DFT results

bare TiN(100), reaction [C4H9S]* + CCTBA → [C4H9S]Co2(CO)5(C6H10)* + CO (CCTBA = dicobalt hexacarbonyl tert-butylacetylene) at a full inhibitor layer of butanethiol (bound by BuSH → C4H9S* + ½ H2; 5.6 per nm²), less one molecule per cell,, 1.78 nm² cell, gas at 10 Pa | transition-state theory on optB88-vdW//r²SCAN+rVV10 (remark: not checked against measurements; a structure isn't fully relaxed; from a constrained structure, not a true saddle; the reference layer relaxed to a lower form; with estimated vibrations) | log10 of the reaction probability per collision (250 °C) -42.7
a-HfO<sub>2</sub> (6.7 OH/nm²), tetrakis(dimethylamido)hafnium adsorbed on a full inhibitor layer of FC6H4NH2 (bound by FC6H4NH2 + OH* → C6H5NF* + H2O; 3.3 per nm²), 1.19 nm² cell | r²SCAN+rVV10 (remark: one patch of a glass that a learned potential made) | shortest distance from the molecule's H to an inhibitor's H 2.10 Å | height of the precursor's Hf above the undisturbed layer's top heavy atom 0.6 Å | net Bader charge of the adsorbed molecule 0.04 e
a-SiO<sub>2</sub> (4.1 OH/nm²), H2 adsorbed on a full inhibitor layer of CF3COOH (bound by CF3COOH + OH* → C2O2F3* + H2O; 3.4 per nm²), 1.45 nm² cell, gas at 10 Pa | transition-state theory on rev-vdW-DF2//r²SCAN+rVV10 (remark: r2SCAN+rVV10 missed its lab check on layers' densities and losses; one patch of a glass that a learned potential made; the slab has a lower form) | log10 of the equilibrium fractional coverage by the intact molecule, ignoring reactions (250 °C) -7.3
clean tungsten (110) surface, trimethylaluminium adsorbed on a full inhibitor layer of butanethiol (bound by BuSH → C4H9S* + ½ H2; 6.1 per nm²), less one molecule per cell,, 1.48 nm² cell, gas at 10 Pa | transition-state theory on r²SCAN+rVV10 (remark: not checked against measurements; the reference layer relaxed to a lower form; with estimated vibrations) | log10 of the equilibrium fractional coverage by the intact molecule, ignoring reactions (250 °C) -8.4